DFT results

With harmonic transition-state theory on RPBE//rev-vdW-DF2, we obtain for the reaction RhCp(CO)2* → RhCp(CO)* + CO* on Rh(211) precovered with 7.9 O per nm² (cell cross-section 1.78 nm^2) (remark: the barrier may be too high, as the path starts above the reactants' lowest state; the layer rearranges into a higher form than its reference, and a lower one may exist; may be too fast, as any rise to the separated fragments isn't counted) a log10 γ (reaction probability per gas-phase collision with the surface, no blocking by the layer, 300 °C) of -15.6.
Calculations on the conversion of surface-bound HCHO to surface-bound CH2 and one O adatom on Ir(111) with acac preadsorbed at an areal density of 3.1 nm⁻² (1.61 nm² cell, acac: acetylacetonate) with harmonic transition-state theory on r2SCAN+rVV10//rev-vdW-DF2 (remark: the same calculation in rev-vdW-DF2 missed its lab check on clean surfaces' barriers; the layer has a lower arrangement that the search missed; the barrier may be too high, as the path starts above the reactants' lowest state; the search may have missed a lower arrangement of the layer) yield a log10 γ (reaction probability per gas-phase collision with the surface, no blocking by the layer, 300 °C) of -8.4.
With harmonic transition-state theory on RPBE//rev-vdW-DF2, we obtain for the reaction O3* → O2* + O* on Ru(10-15) precovered with 1.2 dmpd per nm² (1.69 nm² cell, dmpd: 2,4-dimethylpentadienyl) (remark: no saddle was found on the path) a log10 γ (reaction probability per gas-phase collision with the surface, no blocking by the layer, 300 °C) of 0.0.
Calculations on Cp2MoH2(ads) → CpMoH2(ads) + Cp(ads) on Mo(321) with 10.8 H/nm² preadsorbed (cell cross-section 1.67 nm^2) with harmonic transition-state theory on optB88-vdW//rev-vdW-DF2 (remark: the same calculation in rev-vdW-DF2 missed its lab check on clean surfaces' barriers; may be too fast, as any rise to the separated fragments isn't counted) yield a log10 γ (reaction probability per gas-phase collision with the surface, no blocking by the layer, 300 °C) of 0.0.